Computed values

GGA-PBEsol gives TiAu4 (I4/m) (-0.75% uniaxial strain along [100]) a density of states within about 0.2 eV of the Fermi level of 0.696 states/eV per atom, an energy relative to the unstrained cell of 0.347 meV/atom and a uniaxial stress, positive in tension of -0.722 GPa. r²SCAN gives AgTaNbMo3 (Cmm2) an electron-phonon coupling constant λ of 1.254 and an electrons' mean free path at 300 K of 4.641 nm. BLYP gives Ti2VCN2 (Cm) a calculated band gap of 0.00 eV. GGA-PBEsol predicts that Fe3CoNi2 (P4/mmm) has a net moment of 1.72 μB per atom. r²SCAN predicts that V2Pt3Zn (P4/mmm) (+1.5% uniaxial strain along [001]) (remark: without LO-TO splitting) has a top optical phonon of 303 cm⁻¹. HSE predicts that Ta2Zr3 (Fmmm) (on the lattice of Ta2Nb3) has a calculated band gap of 0.00 eV. HSE gives Li4HfS4 (I-42m) a lowest optical phonon at the zone centre (negative if imaginary) of 120.0 cm⁻¹. DFT-LDA predicts that Ti2AgAu5 (Cmmm) (remark: doubtful: it includes the strain energy of another functional's geometry) has an energy of mixing from TiAu3 and TiAg3 in the I4/mmm structure of -32.73 meV/atom.